compound & symmetry & method & remark & ΔE$_{mix}$ vs. R$\bar{3}$m NaLuSe$_{2}$ and R$\bar{3}$m NaLuS$_{2}$ [meV atom⁻¹] \\
\hline
NaLuSeS & P2/m & WC & doubtful: it includes the strain energy of another functional's geometry & 11.36 \\